{"formula": "TiNbC", "sg": "P3m1", "case": "(11-20) surface, 7.6 Å film", "xc": "DFT (PBEsol)", "γ_surf [J/m^2]": 3.0}
{"formula": "galena (PbS)", "sg": "#225", "case": "(001) slab, d_slab = 14.9 Å", "xc": "PET-MAD-S 1.6 (machine-learned potential)", "γ_surf [J/m^2]": 0.3}
{"formula": "TlPbI3", "sg": "Cmcm", "case": "(110) surface, 13.1 Å film", "xc": "DFT (PBEsol)", "γ_surf [J/m^2]": 0.2}
{"formula": "IrAl3", "sg": "#194", "case": "(11-20) slab, d_slab = 10.7 Å", "xc": "PET-OMAD-S (machine-learned potential)", "γ_surf [J/m^2]": 1.3}
{"formula": "Au2S3", "sg": "#43", "case": "(010) slab, d_slab = 3.6 Å", "xc": "MACE-MPA-0 (machine-learned potential)", "γ_surf [J/m^2]": 0.3}
{"formula": "BaAl2Te4", "sg": "#97", "case": "(100) slab, d_slab = 4.2 Å", "xc": "PBE+D4", "remark": "doubtful: it includes the strain energy of another functional's geometry", "γ_surf [J/m^2]": 0.3}
{"formula": "Cu", "sg": "Fm-3m", "case": "(110) surface, 3.8 Å film", "observed": "Cu (Fm-3m): mean surface energy = 1.7 J/m² (solid-vapor)", "xc": "DFT (PBE)", "remark": "doubtful: it includes the strain energy of another functional's geometry", "γ_surf [J/m^2]": 1.5}
{"formula": "BaPd2SbBi", "sg": "#25", "case": "(010) slab, d_slab = 7.3 Å", "xc": "DFT (PBEsol)", "remark": "doubtful: it includes the strain energy of another functional's geometry", "γ_surf [J/m^2]": 0.9}